First-principles data

With AM05, we obtain for spinel MnV2O4 a modulus of elasticity in shear (isotropic) of 43.2 GPa, a Young's modulus of a randomly oriented polycrystal of 119 GPa, a ν_iso of 0.382, an elastic constant C11 of 214 GPa, an elastic constant C12 of 146 GPa and an elastic constant C13 of 146 GPa. Calculations on monoclinic WO2 with revPBE yield a net spin moment of 0.00 μB/atom.